Simulation summary

Task: estimate the MS2 result for rhombohedral NaMo6Se8 (No. 148).
Answer: electronic density of states near the Fermi level (within about 0.4 eV) 0.531 states/eV per atom

Task: estimate the r2SCAN result for orthorhombic CoNi3Si8 (No. 65) (+3% biaxial strain in the (001) plane).
Answer: electronic density of states near the Fermi level (within about 0.4 eV) 0.220 states/eV per atom

Q: What does PBE+D3(BJ) give for trigonal VSnS4 (No. 164)?
A: The electronic density of states near the Fermi level (within about 0.4 eV) is 0.400 states/eV per atom, the spin polarization around the Fermi energy is 78.30 % and the maximum local spin moment is 1.136 μB.

Task: estimate the AM05 result for hexagonal Rh5B4 (No. 194).
Answer: electronic density of states near the Fermi level (within about 0.4 eV) 0.329 states/eV per atom